Q: What does VASP (PBE) give for Cu/Rh(100) (T = 450 K, F = 0.3 ML/s)?
A: The intralayer diffusion barrier is 0.561 eV, the step-down barrier E_down is 0.402 eV, the log₁₀ of the island density N in cm⁻² is 11.98, the fraction of the seed layer still exposed at 1 ML is 7.84 % and the atoms entering the seed layer via the exchange mechanism is 0.0 %.

Q: What does DFT-PBE give for Au/Pd(100) (T = 340 K, F = 0.2 ML/s)?
A: The intralayer diffusion barrier is 0.594 eV and the step-down barrier E_down is 0.502 eV.

Task: estimate the DFT-PBE result for Rh deposited on Rh(100) at 520 K at a rate of 0.05 ML/s.
Answer: intralayer diffusion barrier 0.912 eV and step-down barrier E_down 1.21 eV

Q: What does VASP (PBE) give for Cu deposited on Cu(100) at 400 K at a rate of 4 ML/s?
A: The intralayer diffusion barrier is 0.547 eV, the log₁₀ of the island density N in cm⁻² is 12.70, the fraction of the seed layer still exposed at 1 ML is 27.6 % and the atoms entering the seed layer via the exchange mechanism is 0.0 %.

Task: estimate the VASP (PBE) result for Pd deposited on Pd(100) at 430 K at a rate of 0.3 ML/s.
Answer: intralayer diffusion barrier 0.737 eV, step-down barrier E_down 0.901 eV, log₁₀ of the island density N in cm⁻² 12.68, fraction of the seed layer still exposed at 1 ML 30.5 % and atoms entering the seed layer via the exchange mechanism 0.0 %